{"compound": "Si–O bond-breaking reaction in the etching of SiGe oxide by aqueous HF with H₃O⁺, modeled by the Si(OH)₃-OGe(OH)₃ cluster", "system": "associative route in 1 M pre-associated etchant with 3 extra explicit solvent waters", "method": "ωB97M-V/SMD//B3LYP-D4", "remark": "this method missed its lab check", "G_rel of the reactant complex (RC) at 25 °C, with the infinitely separated reactants set to zero [kJ/mol]": 15.0, "G_rel of the Si–F bond-forming, H-transfer transition state TS1 (25 °C, zero at separated reactants) [kJ/mol]": 56.8, "ΔG for forming the first intermediate, an adduct, from the separate reactants at 25 °C [kJ/mol]": 26.9, "G_rel of intermediate 2 (adduct, 25 °C, reference: reactants at infinite separation) [kJ/mol]": 15.7, "free energy at 25 °C of the third activated complex (cleavage of the Si-O bond) with the separated reactants taken as zero [kJ/mol]": 27.4, "relative Gibbs energy of the post-reaction complex (25 °C, separated reactants as zero) [kJ/mol]": 3.2}
{"compound": "aqueous Si-Ge scission with F⁻ as the etching species (SiH₂F-GeH₃ cluster for SiGe)", "system": "3 additional explicit water molecules, 1 M etchant, associative mechanism", "method": "ωB97M-V/SMD//B3LYP-D4", "remark": "this method missed its lab check", "G_rel of the reactant complex (RC) at 25 °C, with the infinitely separated reactants set to zero [kJ/mol]": 39.4, "ΔG for forming the first intermediate, an adduct, from the separate reactants at 25 °C [kJ/mol]": -1.9, "G_rel of intermediate 2 (adduct, 25 °C, reference: reactants at infinite separation) [kJ/mol]": 41.2, "free energy at 25 °C of the third activated complex (cleavage of the Si-Ge bond) with the separated reactants taken as zero [kJ/mol]": 45.4, "free energy of the third intermediate, with the bond cleaved and a new group attached to the centre, with respect to the isolated reactants at 25 °C [kJ/mol]": 21.0, "fourth transition-state free energy with respect to infinitely separated reactants (hydrogen transfer, 25 °C) [kJ/mol]": 27.5}
{"compound": "cleavage of the Si–N bond of the silicon nitride cluster model Si(NH₂)₃-NHSiH₃ by H₂SO₄ in aqueous solution", "system": "associative route in 1 M pre-associated etchant with 3 extra explicit solvent waters", "method": "ωB97M-V/C-PCM//B3LYP-D4", "remark": "this method missed its lab check", "G_rel of the reactant complex (RC) at 25 °C, with the infinitely separated reactants set to zero [kJ/mol]": -37.1, "ΔG‡(TS1) vs. separated reactants (Si–O formation, 25 °C) [kJ/mol]": -33.8, "ΔG for forming the first intermediate, an adduct, from the separate reactants at 25 °C [kJ/mol]": -41.5, "G_rel of intermediate 2 (adduct, 25 °C, reference: reactants at infinite separation) [kJ/mol]": -99.0, "ΔG‡ for H transfer via TS3 measured from the separated reactants at 25 °C [kJ/mol]": -97.2, "Gibbs free energy change for forming the third intermediate (adduct) from the isolated reactants at 25 °C [kJ/mol]": -95.6}
{"compound": "hydrolytic Si–N scission mediated by aqueous H₃PO₄ in a Si(NH₂)F₂-NHSiH₃ cluster representing silicon nitride", "system": "3 additional explicit water molecules, 1 M etchant, associative mechanism", "method": "LC-ωPBE-D3(BJ)/SMD//B3LYP-D4", "remark": "this method missed its lab check", "G_rel of the reactant complex (RC) at 25 °C, with the infinitely separated reactants set to zero [kJ/mol]": 32.1, "ΔG‡(TS1) vs. separated reactants (Si–O formation, 25 °C) [kJ/mol]": 43.5, "ΔG for forming the first intermediate, an adduct, from the separate reactants at 25 °C [kJ/mol]": -21.4, "ΔG‡(TS2) with respect to the separated reactants for Si–O bond formation at 25 °C [kJ/mol]": 3.0, "G_rel of intermediate 2 (adduct, 25 °C, reference: reactants at infinite separation) [kJ/mol]": -18.9, "Gibbs energy ΔG of transition state 3 (involving 2 hydrogen transfers) at 25 °C referenced to the reactants at infinite separation [kJ/mol]": -9.5}
{"compound": "the aqueous oxidation of the Si-Si bond of SiH2(OH)-Si(SiH3)3 (a cluster model of silicon) by HO2⁻", "system": "3 further explicit waters, etchant at 1 mol/L, multistep oxidation", "method": "ωB97M-V/SMD//B3LYP-D4", "remark": "this method missed its lab check", "G_rel of the reactant complex (RC) at 25 °C, with the infinitely separated reactants set to zero [kJ/mol]": -15.7, "ΔG‡(TS1) vs. separated reactants (Si–O formation, 25 °C) [kJ/mol]": 17.9, "ΔG of the adduct intermediate with respect to the separate reactants at 25 °C [kJ/mol]": -8.4, "TS2 free energy at 25 °C referenced to infinitely separated reactants (Si-O bond making, Si-Si and O-O bond breaking) [kJ/mol]": 9.2, "relative Gibbs energy of the post-reaction complex (25 °C, separated reactants as zero) [kJ/mol]": -512.8}
{"compound": "H₃O⁺-mediated Si–O bond hydrolysis in Si(OSiH₃)₂(CH₃)–OSiH₃ (low-k SiCOH cluster model) in aqueous solution", "system": "3 additional explicit water molecules, 1 M etchant, associative mechanism", "method": "DLPNO-CCSD(T)/CBS//B3LYP-D4 plus ωB97M-V/SMD solvation", "remark": "this method missed its lab check; probably too high, as the hydronium must stay beside the bond", "G_rel of the reactant complex (RC) at 25 °C, with the infinitely separated reactants set to zero [kJ/mol]": 48.0, "G_rel of the Si–O bond-forming, H-transfer transition state TS1 (25 °C, zero at separated reactants) [kJ/mol]": 105.0, "ΔG of the adduct intermediate with respect to the separate reactants at 25 °C [kJ/mol]": 89.2, "ΔG_TS2 relative to the free reactants (Si-O breaking, T = 25 °C) [kJ/mol]": 95.2, "relative Gibbs energy of the post-reaction complex (25 °C, separated reactants as zero) [kJ/mol]": 65.4}
{"compound": "aqueous cleavage of the Si-B bond of Si(OH)3-BH3⁻ (a cluster model of boron-doped silicon) by HF", "system": "reactants plus 3 explicit H2O, etchant conc. 1 M, direct non-adduct route", "method": "PBE0-D3(BJ)/SMD//B3LYP-D4", "remark": "this method missed its lab check", "G_rel of the reactant complex (RC) at 25 °C, with the infinitely separated reactants set to zero [kJ/mol]": 8.6, "ΔG‡ of the first step (H transfer) measured from the separated reactants at 25 °C [kJ/mol]": 68.6, "ΔG of the pre-cleavage intermediate measured from the separated reactants at 25 °C [kJ/mol]": 11.1, "Gibbs energy of the second transition state relative to the separated reactants (Si-F forms and Si-B breaks, 25 °C) [kJ/mol]": 46.8, "relative Gibbs energy of the post-reaction complex (25 °C, separated reactants as zero) [kJ/mol]": -98.3}
{"compound": "Si–O bond scission in aqueous Si(OH)₃-OSiF₃, a molecular model of SiO₂, by H2O with the aid of H₃PO₄", "system": "3 additional explicit water molecules, 1 M etchant, associative mechanism", "method": "ωB97M-V/C-PCM//B3LYP-D4", "remark": "this method missed its lab check", "G_rel of the reactant complex (RC) at 25 °C, with the infinitely separated reactants set to zero [kJ/mol]": 12.5, "ΔG‡(TS1) vs. separated reactants (Si–O formation, 25 °C) [kJ/mol]": 59.6, "ΔG for forming the first intermediate, an adduct, from the separate reactants at 25 °C [kJ/mol]": 59.2, "G_rel of intermediate 2 (adduct, 25 °C, reference: reactants at infinite separation) [kJ/mol]": 67.3, "relative Gibbs energy of TS3 (Si-O scission and H transfer, 25 °C, separated reactants = 0) [kJ/mol]": 86.4, "relative Gibbs energy of the post-reaction complex (25 °C, separated reactants as zero) [kJ/mol]": 44.3}
{"compound": "the aqueous cleavage of the Ge-Si bond of Ge(SiH3)F2-SiH3 (a cluster model of SiGe) by HF2⁻", "system": "3 further explicit waters, etchant at 1 mol/L, associative path", "method": "r2SCAN-D4/SMD//B3LYP-D4", "remark": "this method missed its lab check", "G_rel of the reactant complex (RC) at 25 °C, with the infinitely separated reactants set to zero [kJ/mol]": 13.5, "Gibbs free energy of the first transition state (Ge-O bond formation and 2 H transfers) relative to the separated reactants at 25 °C [kJ/mol]": 45.1, "ΔG for forming the first intermediate, an adduct, from the separate reactants at 25 °C [kJ/mol]": 26.5, "Gibbs energy of the second transition state relative to the separated reactants (Ge-F forms, Ge-O breaks and H transfer, 25 °C) [kJ/mol]": 57.8, "G_rel of intermediate 2 (adduct, 25 °C, reference: reactants at infinite separation) [kJ/mol]": 3.9, "relative Gibbs energy of TS3 at 25 °C (Ge-F bond formation and H transfer, separated reactants = 0) [kJ/mol]": 64.5}
{"compound": "Ga-P bond-breaking step in wet etching of GaP (modeled by the Ga(OH)₂(H₂O)-PH₂ cluster) by liquid water", "system": "no further explicit waters, etchant at 1 mol/L, hydrolysis", "method": "r2SCAN-D4/SMD//B3LYP-D4", "remark": "this method missed its lab check; includes the metal's uptake of water; the metal may hold too few waters", "G_rel of the reactant complex (RC) at 25 °C, with the infinitely separated reactants set to zero [kJ/mol]": -2.0, "Gibbs energy of the first transition state relative to the separated reactants (2 H transfers, 25 °C) [kJ/mol]": 62.3, "free energy ΔG of the uncleaved intermediate (no group other than water added to the metal) measured from the separate reactants at 25 °C [kJ/mol]": 9.8, "relative Gibbs energy of the post-reaction complex (25 °C, separated reactants as zero) [kJ/mol]": 4.6}
{"compound": "wet-etch step in which HF in water breaks the SiHF-Si bond on a Si(100)-like edge of the H-capped Si10 cage", "system": "3 additional explicit water molecules, 1 M etchant, associative mechanism", "method": "ωB97M-V/SMD//B3LYP-D4", "remark": "this method missed its lab check", "G_rel of the reactant complex (RC) at 25 °C, with the infinitely separated reactants set to zero [kJ/mol]": 26.8, "ΔG for forming the first intermediate, an adduct, from the separate reactants at 25 °C [kJ/mol]": 24.6, "ΔG(separated reactants → TS2) for Si–Si bond cleavage at 25 °C [kJ/mol]": 71.7, "Gibbs energy of the 2nd intermediate with respect to the infinitely separated reactants at 25 °C (bond ruptured, new group attached to the centre) [kJ/mol]": 58.9, "relative Gibbs energy of the post-reaction complex (25 °C, separated reactants as zero) [kJ/mol]": -62.8}
{"compound": "the aqueous cleavage of the Si-N bond of Si(NH2)3-NH2 (a cluster model of silicon nitride) by water", "system": "3 further explicit waters, in pure water, associative path", "method": "DLPNO-CCSD(T)/CBS//B3LYP-D4 plus ωB97M-V/SMD solvation", "remark": "this method missed its lab check", "G_rel of the reactant complex (RC) at 25 °C, with the infinitely separated reactants set to zero [kJ/mol]": 15.0, "ΔG‡(TS1) vs. separated reactants (Si–O formation, 25 °C) [kJ/mol]": 83.5, "ΔG for forming the first intermediate, an adduct, from the separate reactants at 25 °C [kJ/mol]": -4.7, "G_rel of intermediate 2 (adduct, 25 °C, reference: reactants at infinite separation) [kJ/mol]": -3.7, "ΔG_TS2 relative to the free reactants (Si-N breaking, T = 25 °C) [kJ/mol]": -2.1, "relative Gibbs energy of the post-reaction complex (25 °C, separated reactants as zero) [kJ/mol]": -60.8}
{"compound": "the aqueous cleavage of the Si-N bond of Si(OH)3-NHSiH3 (a cluster model of silicon nitride) by H2F3⁻", "system": "3 further explicit waters, etchant at 1 mol/L, associative path", "method": "LC-ωPBE-D3(BJ)/SMD//B3LYP-D4", "remark": "this method missed its lab check", "G_rel of the reactant complex (RC) at 25 °C, with the infinitely separated reactants set to zero [kJ/mol]": 11.5, "ΔG‡(TS1) vs. separated reactants (Si–F formation, 25 °C) [kJ/mol]": 58.0, "ΔG of the adduct intermediate with respect to the separate reactants at 25 °C [kJ/mol]": -3.4, "ΔG_TS2 relative to the free reactants (Si-N breaking, T = 25 °C) [kJ/mol]": 6.6, "relative Gibbs energy of the post-reaction complex (25 °C, separated reactants as zero) [kJ/mol]": -38.4}
{"compound": "aqueous oxidation of the Si-Si bond of Si(SiH3)(NH2)(OH)-SiH3 (a cluster model of silicon with nitrogen) by H2O2", "system": "with 3 extra water molecules treated explicitly, 1 mol L⁻¹ etchant, oxidation via a multistep mechanism", "method": "PBE0-D3(BJ)/SMD//B3LYP-D4", "remark": "this method missed its lab check", "G_rel of the reactant complex (RC) at 25 °C, with the infinitely separated reactants set to zero [kJ/mol]": 23.3, "Gibbs free energy of the first transition state (Si-O bond formation and 4 H transfers) relative to the separated reactants at 25 °C [kJ/mol]": 55.6, "ΔG of the adduct intermediate with respect to the separate reactants at 25 °C [kJ/mol]": -7.1, "ΔG‡ of TS2 for Si–O formation with Si–Si cleavage, O–O cleavage and H transfer at 25 °C, measured from the separated reactants [kJ/mol]": 36.3, "relative Gibbs energy of the post-reaction complex (25 °C, separated reactants as zero) [kJ/mol]": -511.9}
{"compound": "rupture of the In–O linkage of In(OH)₂(H₂O)-OIn(OH)₂(H₂O) (a molecular model of In₂O₃) in water on attack by HO₂⁻ (whose O–O linkage stays intact)", "system": "3 additional explicit water molecules, 1 M etchant, pathway in which the metal first binds the incoming group", "method": "LC-ωPBE-D3(BJ)/SMD//B3LYP-D4", "remark": "this method missed its lab check; includes the metal's uptake of water; the metal may hold too few waters; forms with a further bridge, which can be much lower, were left out", "G_rel of the reactant complex (RC) at 25 °C, with the infinitely separated reactants set to zero [kJ/mol]": -60.9, "relative free energy ΔG of IM1 at 25 °C (bond still intact, new ligand other than water at the metal centre, separated reactants taken as zero) [kJ/mol]": -55.7, "ΔG(TS2, 2 H transfers) vs. separated reactants at 25 °C [kJ/mol]": -52.5, "ΔG(IM2) relative to isolated reactants (bond unbroken, new metal-bound group other than H₂O, T = 25 °C) [kJ/mol]": -61.0, "free energy at 25 °C of the third activated complex (cleavage of the In-O bond) with the separated reactants taken as zero [kJ/mol]": -24.1, "relative Gibbs energy of the post-reaction complex (25 °C, separated reactants as zero) [kJ/mol]": -35.8}
{"compound": "the aqueous cleavage of the Si-O bond of SiF2-O in the ring SiF2O(SiH2O)4 (a cluster model of SiO2) by H3PO4", "system": "3 further explicit waters, etchant at 1 mol/L, associative path", "method": "PBE0-D3(BJ)/SMD//B3LYP-D4", "remark": "this method missed its lab check", "G_rel of the reactant complex (RC) at 25 °C, with the infinitely separated reactants set to zero [kJ/mol]": 23.4, "ΔG‡(TS1) vs. separated reactants (Si–O formation, 25 °C) [kJ/mol]": 30.5, "ΔG for forming the first intermediate, an adduct, from the separate reactants at 25 °C [kJ/mol]": 18.2, "G_rel of intermediate 2 (adduct, 25 °C, reference: reactants at infinite separation) [kJ/mol]": 42.5, "free energy at 25 °C of the third activated complex (cleavage of the Si-O bond) with the separated reactants taken as zero [kJ/mol]": 49.8, "relative Gibbs energy of the post-reaction complex (25 °C, separated reactants as zero) [kJ/mol]": 36.2}